First-principles data

Crystal, Functional, Interface energy E_int [J/m²]
"Pt2Si on Si(110), with segregated Se", r2SCAN meta-GGA, 0.49